two-atom system of uncharged C and Sb in free space, ΔE = E_pair − ΣE_atom, lowest electronic state identified / scalar-relativistic MP2 (remark: not checked against measurements) / interaction energy (0.5 Å apart) 662.2 eV / interaction energy (0.6 Å apart) 375.5 eV / interaction energy (0.7 Å apart) 221.3 eV / interaction energy (0.8 Å apart) 136.1 eV / interaction energy (0.9 Å apart) 85.98 eV / interaction energy (1 Å apart) 54.64 eV
two-atom system of uncharged He and Xe in free space, ΔE = E_pair − ΣE_atom, lowest electronic state identified / scalar-relativistic r2SCAN (remark: this method missed its lab check on noble gases' repulsion below 80 eV) / interaction energy (0.8 Å apart) 70.06 eV / interaction energy (0.9 Å apart) 47.16 eV / interaction energy (1 Å apart) 33.11 eV / interaction energy (1.1 Å apart) 24.10 eV / interaction energy (1.2 Å apart) 17.93 eV / interaction energy (1.3 Å apart) 13.47 eV